Computed values

Formula; Case; Theory; Remark; E_seg (best site, relative to the matching site in bulk NiSi, negative if bound) [eV]
(111) twin boundary in MnP-type NiSi with interstitial oxygen; solute coverage 0.88 atoms/nm²; DFT-PBEsol; not checked against measurements; -1.68